DFT results

SrMg4Ge2 (space group No. 136) by r2SCAN → formation energy -0.39 eV per atom
tin(IV) sulfate (space group No. 15) by r2SCAN+rVV10 → binding energy of chains 134 meV/Å